We ran r²SCAN ΔSCF on r²SCAN+rVV10 geometries on a surface Rh atom (bonded to H and 9 Rh, and to Si of the adsorbate; 0.1 Å above the adsorbate-free surface's top heavy atom; one of 2 alike) beside intact adsorbed SiH2 on bare Rh(111) slab (coverage 1.01 per nm²) (remark: its lab check passed, but had no case like this; partly dissociated, with a bond stretched by over 18%; at best metastable, as a reacted form is lower) and found that its core-level Rh 3d5/2 binding energy (from the Fermi level, calibrated to one measured line) is 307.28 eV, its core-level Rh 3d5/2 binding-energy shift (relative to the substrate's own line) is 0.06 eV, its initial-state part of the Rh 3d5/2 shift (relative to the substrate's own line) is -0.23 eV and its final-state (screening) part of the Rh 3d5/2 shift (relative to the substrate's own line) is 0.29 eV.